Simulation summary

1. Mn + Sb system (two neutral atoms in free space), most stable electronic state found: scalar-relativistic r²SCAN ε$_{HOMO}$(R = 2.2 Å) -4.27 eV, ε$_{HOMO}$(R = 2.4 Å) -4.18 eV
2. amorphous SiO$_{2}$ surface with an OH density of 4.1 nm⁻², bis(ethylcyclopentadienyl)ruthenium adsorbed on a full inhibitor layer of trimethoxy(propyl)silane (bound by Si(nPr)(OMe)3 + H* → SiC5H13O2* + CH4O; 2.8 per nm²), 1.45 nm² supercell, gas pressure 10 Pa: transition-state theory on r²SCAN+rVV10 (remark: not checked against measurements; one patch of a glass that a learned potential made; the slab has a lower form; with estimated vibrations) log10 θ$_{mol}$,eq (fractional, non-reactive) at 250 °C -8.8
3. decomposition of surface-bound Mo(PF$_{3}$)$_{2}$ to surface-bound Mo(PF$_{3}$) and PF$_{3}$ on silicon-terminated tetragonal MoSi$_{2}$(112): rev-vdW-DF2 (remark: this method missed its lab check) energy barrier for the surface reaction from the adsorbed initial state 1.40 eV
4. the aqueous cleavage of the Si-O bond of Si(NHSiH3)(OSiH3)(OH)-OSiH3 (a cluster model of silicon oxynitride) by F⁻, 3 further explicit waters, etchant at 1 mol/L, associative path: LC-ωPBE-D3(BJ)/SMD//B3LYP-D4 (remark: this method missed its lab check) reactant-complex free energy at 25 °C, referenced to the free reactants 28.5 kJ mol⁻¹, ΔG of TS1 for Si-F bond formation at 25 °C with respect to the separate reactants 46.1 kJ mol⁻¹, ΔG(INT) vs. separated reactants (adduct, 25 °C) 32.7 kJ mol⁻¹, Gibbs free energy of TS2 (Si–O bond cleavage) relative to the separated reactants at 25 °C 78.1 kJ mol⁻¹, Gibbs free energy of the product complex relative to the separated reactants at 25 °C 39.0 kJ mol⁻¹